{"formula": "delafossite AlCuO2", "sg": "R-3m", "case": "gallium replacing aluminum, substitution level 1/7", "xc": "PET-OMat-S (machine-learned potential)", "ΔE_sub [eV]": 3.14}